First-principles data

| formula | theory | remark | result |
|---|---|---|---|
| dissociation of adsorbed CH3CH2CH2 into adsorbed CH3CHCH2 and H on Ru(10-15) | harmonic transition-state theory on RPBE//rev-vdW-DF2 | - | log10 of the forward rate constant in s⁻¹ (200 °C) 12.2; log10 of the forward rate constant in s⁻¹ (300 °C) 12.3; log10 of the forward rate constant in s⁻¹ (400 °C) 12.4; log10 of the backward rate constant in s⁻¹ (300 °C, per site at unit coverages) 6.9 |
| dissociation of adsorbed NH3 into adsorbed NH2 and H on Rh(211) | harmonic transition-state theory on rev-vdW-DF2 | this method missed its lab check on barriers | log10 of the forward rate constant in s⁻¹ (200 °C) 4.2; log10 of the forward rate constant in s⁻¹ (300 °C) 5.6; log10 of the forward rate constant in s⁻¹ (400 °C) 6.5; log10 of the backward rate constant in s⁻¹ (300 °C, per site at unit coverages) 2.5; log10 of the reaction probability per collision from the gas (300 °C) -0.1 |
| ligand dissociation Mo((CH3)3CN)Cl2* → MoCl2* + (CH3)3CN* on the (110) facet of Mo | harmonic transition-state theory on r²SCAN+rVV10//rev-vdW-DF2 | the same calculation in rev-vdW-DF2 missed its lab check on barriers; a bond is so stretched that an adsorbate may be little more than its pieces | log10 of the forward rate constant in s⁻¹ (200 °C) 5.9; log10 of the forward rate constant in s⁻¹ (300 °C) 7.1; log10 of the forward rate constant in s⁻¹ (400 °C) 7.9 |
| Ir(CH2CHCH2)(CH2CCH2)(a) → Ir(CH2CHCH2)(a) + CH2CCH2(a) on the iridium (211) surface | harmonic transition-state theory on RPBE//rev-vdW-DF2 | - | log10 of the forward rate constant in s⁻¹ (200 °C) 5.3; log10 of the forward rate constant in s⁻¹ (300 °C) 6.7; log10 of the forward rate constant in s⁻¹ (400 °C) 7.7; log10 of the backward rate constant in s⁻¹ (300 °C, per site at unit coverages) 3.7 |